compound; symmetry; method; largest lasting moment of a d shell in the paramagnet [μB]; largest instantaneous moment of a d shell [μB]
rhombohedral Fe3Se4; #148; PBEsol+DMFT; 0.892; 1.945